Calculated properties

formula & space group & case & theory & remark & static permittivity \\
\hline
BeCdHgTe3 & Cm & - & PBEsol & doubtful & 15 \\
ordered In0.25Al0.75P & Amm2 & +1% isotropic strain within the (100) plane & PBEsol & - & 11 \\
Cs2SeI6 & Fm-3m & - & r²SCAN+D3(BJ)-ATM & doubtful & 10 \\
CuAl3P2Se2 & P-4m2 & - & PBEsol & doubtful & 10 \\
Mg2GaVO6 & R3 & - & PBEsol & - & 20 \\
AgAuSrO2 & C2/c & - & PBEsol & - & 13 \\
LiNaAl2Se4 & I-42m & - & PBEsol & - & 7 \\
CuSnCl3 & Pm & - & PBEsol & doubtful & 16 \\